Y6PdSb2 [P-62m, hexagonal] | r2SCAN+rVV10 | Y 4d partial density of states at the Fermi level per eV per Y atom 0.76 | Pd 4d partial density of states at the Fermi level per eV per Pd atom 0.12 | Sb 5s partial density of states at the Fermi level per eV per Sb atom 0.014 | Sb 5p partial density of states at the Fermi level per eV per Sb atom 0.096